First-principles data

zirconium monosilicide (Cmcm), 0.2 at.% excess Zr by RPBE + transition-state theory with r2SCAN vibrations (remark: the same calculation in r2SCAN missed its lab check on diffusion in compounds; a lower path may exist) -> local Arrhenius slope at 300 °C, as an activation energy, of the net-transport (not tracer) diffusivity of Zr in the a direction 3.72 eV, log10 of the mass-transport (non-tracer) diffusion coefficient of Zr along the a axis in cm²/s at 100 °C -53.1, log10 of the mass-transport (non-tracer) diffusion coefficient of Zr along the a axis in cm²/s at 300 °C -35.5, log10 of the mass-transport (non-tracer) diffusion coefficient of Zr along the a axis in cm²/s at 400 °C -30.6
Zr3Al (Pm-3m), 0.2 at.% excess Zr by r2SCAN + transition-state theory with r2SCAN vibrations (remark: this method missed its lab check on diffusion in compounds; leaves out a mechanism that could be faster; a lower path may exist) -> -d ln D/d(1/k_BT) at 300 °C, D being the net-transport (not tracer) diffusivity of Zr 3.42 eV, base-10 logarithm of the net-transport diffusion coefficient of zirconium, as distinct from its tracer value, in cm²/s at 100 °C -45.9, base-10 logarithm of the net-transport diffusion coefficient of zirconium, as distinct from its tracer value, in cm²/s at 300 °C -29.8, base-10 logarithm of the net-transport diffusion coefficient of zirconium, as distinct from its tracer value, in cm²/s at 400 °C -25.3, pre-exponential factor of the net-transport (not tracer) diffusion coefficient of Zr 2 cm²/s, activation volume for net-transport (non-tracer) diffusion of Zr 0.69 atomic volumes
Al3Zr (Pm-3m), 0.2 at.% excess Al by PBEsol + transition-state theory with r2SCAN vibrations (remark: the same calculation in r2SCAN missed its lab check on diffusion in compounds; a lower path may exist) -> -d ln D/d(1/k_BT) at 300 °C, D being the net-transport (not tracer) diffusivity of Zr 3.33 eV, base-10 logarithm of the net-transport diffusion coefficient of zirconium, as distinct from its tracer value, in cm²/s at 100 °C -45.6, base-10 logarithm of the net-transport diffusion coefficient of zirconium, as distinct from its tracer value, in cm²/s at 300 °C -30.0, base-10 logarithm of the net-transport diffusion coefficient of zirconium, as distinct from its tracer value, in cm²/s at 400 °C -25.6
zirconium disilicide (Cmcm), stoichiometric crystal by PBEsol + transition-state theory with r2SCAN vibrations (remark: the same calculation in r2SCAN missed its lab check on diffusion in compounds; a lower path may exist) -> local Arrhenius slope at 300 °C, as an activation energy, of the net-transport (not tracer) diffusivity of Zr in the a direction 4.93 eV, log10 of the mass-transport (non-tracer) diffusion coefficient of Zr along the a axis in cm²/s at 100 °C -66.2, log10 of the mass-transport (non-tracer) diffusion coefficient of Zr along the a axis in cm²/s at 300 °C -43.0, log10 of the mass-transport (non-tracer) diffusion coefficient of Zr along the a axis in cm²/s at 400 °C -36.5
dizirconium silicide (I4/mcm), 0.2 at.% excess Zr by r2SCAN + transition-state theory with r2SCAN vibrations (remark: this method missed its lab check on diffusion in compounds; a lower path may exist) -> activation energy for net-transport (non-tracer) diffusion of Zr along the c axis at 300 °C 2.22 eV, base-10 logarithm of the net-transport diffusion coefficient of zirconium along [001], as distinct from its tracer value, in cm²/s at 100 °C -34.1, base-10 logarithm of the net-transport diffusion coefficient of zirconium along [001], as distinct from its tracer value, in cm²/s at 300 °C -23.5, base-10 logarithm of the net-transport diffusion coefficient of zirconium along [001], as distinct from its tracer value, in cm²/s at 400 °C -20.6, c-axis diffusion prefactor D_0 for net mass transport of Zr (non-tracer) 0.0001 cm²/s, c-axis diffusion activation volume of Zr for net transport, not tracer diffusion 0.36 atomic volumes
ZrAl (Cmcm), 0.2 at.% excess Zr by RPBE + transition-state theory with r2SCAN vibrations (remark: the same calculation in r2SCAN missed its lab check on diffusion in compounds; a lower path may exist) -> -d ln D/d(1/k_BT) at 300 °C, D being the net-transport (not tracer) diffusivity of Zr along b 3.17 eV, log10 D_Zr (cm²/s) at 100 °C, ∥ b, net transport, not tracer -46.9, log10 D_Zr (cm²/s) at 300 °C, ∥ b, net transport, not tracer -32.0, log10 D_Zr (cm²/s) at 400 °C, ∥ b, net transport, not tracer -27.8